Simulation summary

Calculations on the calcium iron oxide Ca7Fe2O9 in Imm2 with r2SCAN+U yield a ΔH_f of -2.84 eV atom⁻¹.
Calculations on the actinium platinum silicide AcPtSi in I4_1md with DFT (r2SCAN) yield a net spin moment of 0.00 Bohr magnetons per atom.
Calculations on the beryllium iron oxide BeFe2O4 in Fd-3m with DFT (r2SCAN) yield a bulk modulus of 197 GPa.
Calculations on NaLiO in P4/nmm with DFT (r2SCAN) yield a volume per atom of 9.9 Å³/atom.
With r2SCAN+U, we obtain for V3Tc2F15 in R32 a theoretical density of 3.44 g cm⁻³, an E_compound − E_competing phases of 20 meV per atom and a DOS at E_F of 0.19 per eV per atom.
Calculations on the potassium calcium yttrium selenide K3Ca2Y3Se8 in Pm (gap: HSE06, wavelength: 589, thickness: 500) with r2SCAN+rVV10 with independent particles and HSE06's gap, at long wavelengths yield an independent-particle refractive index in the long-wavelength limit of 2.27 and a static birefringence Δn (IPA) of 0.071.
With DFT (r2SCAN), we obtain for the Y-Fe compound YFe2 in P6_3/mmc a theoretical density of 6.59 g cm⁻³, an energy of cohesion of 4.44 eV atom⁻¹ and a DOS at E_F of 0.989 per eV per atom.
With DFT (r2SCAN), we obtain for ReOs3B in P63mc a theoretical density of 20.12 g cm⁻³, an E_compound − E_competing phases of 71 meV per atom, an energy of cohesion of 7.72 eV atom⁻¹ and a DOS at E_F of 0.48 per eV per atom.
Calculations on YB2C2 in P4/mbm (temperature: 2400) with PET-MAD, by classical dynamics at 300 K yield a linear thermal expansion coefficient at 300 K from molecular dynamics with a universal interatomic potential of 5.0 ppm/K.
With G0W0@r2SCAN, before the exciton, we obtain for α-ScO(OH) in Pnma a computed G0W0 band gap without excitonic effects of 7.62 eV.
With hybrid DFT (HSE06), we obtain for the cesium silver scandium iodide Cs2AgScI6 in Fm-3m a computed min. direct gap of 3.17 eV.
Calculations on the copper rhodium fluoride CuRhF6 in R-3 with hybrid DFT (HSE06) yield a ΔH_f of -1.65 eV atom⁻¹.